compound, symmetry, method, D(E_F) [per eV per atom]
orthorhombic ZrNb₂P, Cmcm, DFT-r2SCAN, 0.41
monoclinic Ca₂PdGe₂, C2/m, DFT-r2SCAN, 0.35
tetragonal LaInGa₂, P4/mmm, DFT-r2SCAN, 0.47
CaPdPt, Imma, DFT-r2SCAN, 0.62
tetragonal Sc₃Ni₂Rh, P4/mmm, DFT-r2SCAN, 0.53
PtTe2, P63mc, r²SCAN+rVV10, 0.30
monoclinic CrNbSe₅, P2₁/m, r²SCAN+rVV10, 0.23
orthorhombic Ti₂Pd₈P, Immm, DFT-r2SCAN, 0.31
monoclinic Pd₃ZnSb, P2₁/m, DFT-r2SCAN, 0.38
tetragonal FeCoAl₂, I4/mmm, DFT-r2SCAN, 0.22
monoclinic Sr₆P₂ON, C2/m, r²SCAN+rVV10, 0.26
tetragonal Ba₅Au₂Zn, I4/mcm, DFT-r2SCAN, 0.81
CuAl2Se4, P-42m, DFT-r2SCAN, 0.60
tetragonal GdScGe, I4/mmm, DFT-r2SCAN, 0.44
Ni8BAs2, C2/m, DFT-r2SCAN, 0.46
orthorhombic Sr₃Au₂In₉, Immm, DFT-r2SCAN, 0.32
PtAuIn, Pmc21, DFT-r2SCAN, 0.29
Mg2Zn5, Ibam, DFT-r2SCAN, 0.25
monoclinic Hf₂TiSe₄, C2/m, DFT-r2SCAN, 0.38
monoclinic Zr₈Sn₂Sb, C2/m, DFT-r2SCAN, 0.90
La2Au15Sn2, R-3m, DFT-r2SCAN, 0.44
trigonal Zr₃Co₈Au, P3m1, DFT-r2SCAN, 1.02
La3Pd4Ga7, C2/m, DFT-r2SCAN, 0.45
monoclinic Co₂Ni₆Rh, C2/m, DFT-r2SCAN, 0.93
TmMg2, P63/mmc, DFT-r2SCAN, 0.81
monoclinic Ba₂Mn₂P₂N, C2/m, DFT-r2SCAN, 0.28
orthorhombic Y₂PdSn₆, Cmmm, DFT-r2SCAN, 0.31
monoclinic Sc₄Ni₂In₅, P2/m, DFT-r2SCAN, 0.55
hexagonal Ta₅S₈, P6₃/mmc, DFT-r2SCAN, 0.35
monoclinic La₅B₂N₆, C2/m, DFT-r2SCAN, 0.093
monoclinic Nb₃₂N₃, P2/m, DFT-r2SCAN, 0.91
orthorhombic Sr₃GaAlSi₂, Imm2, DFT-r2SCAN, 0.27